First-principles data

[DFT (LDA)] Sc4BiSe3 in Pmmm, neutral Bi-on-Se antisite (site 1 of 2), 32-atom cell: near-Fermi-level density of states (DOS, window half-width ≈ 0.4 eV) = 0.567 states/eV per atom
[DFT (r2SCAN)] Rh₆CuAl₅ in C2/m, neutral copper-on-rhodium antisite (next to 6 Al and 2 Cu), supercell of 36 atoms: near-Fermi-level density of states (DOS, window half-width ≈ 0.4 eV) = 0.216 states/eV per atom
[r²SCAN+SOC] ScPd5Si in P4/mmm, neutral Pd vacancy (12-fold site), 28-atom cell: near-Fermi-level density of states (DOS, window half-width ≈ 0.4 eV) = 0.204 states/eV per atom
[optB88-vdW] Ti₂ZnN MAX phase: near-Fermi-level density of states (DOS, window half-width ≈ 0.4 eV) = 0.575 states/eV per atom